Computed values

| compound | system | theory | remark | result |
|---|---|---|---|---|
| gaseous WCl4(NHMe) | name: tetrachloro(methylamido)tungsten | ωB97M-V//ωB97X-D3(BJ) | not checked against measurements | AEA 3.07 eV |
| gaseous CS | name: carbon monosulfide | CCSD(T)//ωB97X-D3(BJ) | not checked against measurements | AEA 0.04 eV; VDE (anion) 0.14 eV |
| gaseous Co(SiH3)(CO) | name: carbonyl(silyl)cobalt | ωB97M-V//ωB97X-D3(BJ) | not checked against measurements; unsure, as CCSD(T) disagrees; spin-contaminated | AEA 1.38 eV |
| gaseous Rh(OMe) | name: methoxorhodium | ωB97M-V//ωB97X-D3(BJ) | not checked against measurements; a ground state's spin is unsure; spin-contaminated | AEA 0.95 eV |
| gaseous Ta(OEt)5 | name: pentaethoxotantalum | ωB97M-V//ωB97X-D3(BJ) | not checked against measurements; the ion is at best metastable | AEA -0.07 eV; VDE (anion) 0.76 eV |
| gaseous IrMe2 | name: dimethyliridium | PBE0-D3(BJ)//ωB97X-D3(BJ) | not checked against measurements; a ground state's spin is unsure | AEA 0.92 eV; VDE (anion) 0.87 eV |
| gaseous MoF2(NH2) | name: amidodifluoromolybdenum | PBE0-D3(BJ)//ωB97X-D3(BJ) | not checked against measurements; a ground state's spin is unsure | AEA 0.62 eV; VDE (anion) 0.66 eV |
| gaseous Si(CF3)F | name: fluoro(trifluoromethyl)silicon | PBE0-D3(BJ)//ωB97X-D3(BJ) | this method's mean absolute error is over its lab check's limit | AEA 1.51 eV |
| gaseous AlH2(OH) | name: dihydrido(hydroxo)aluminium | CCSD(T)//ωB97X-D3(BJ) | not checked against measurements; the ion is at best metastable | AEA 0.05 eV; VDE (anion) 0.77 eV |
| gaseous MoO(Me-amd) | name: (N,N'-dimethylacetamidinato)oxomolybdenum | CCSD(T)//ωB97X-D3(BJ) | not checked against measurements; a ground state's spin is unsure; spin-contaminated | AEA 0.37 eV; VDE (anion) 0.39 eV |
| gaseous SeF6 | name: selenium hexafluoride | PBE0-D3(BJ)//ωB97X-D3(BJ) | this method's mean absolute error is over its lab check's limit | AEA 3.42 eV |
| gaseous GeF(NH2)3 | name: triaminofluorogermane | r2SCAN-D4//ωB97X-D3(BJ) | not checked against measurements; the ion is at best metastable | AEA -0.28 eV; VDE (anion) 1.67 eV |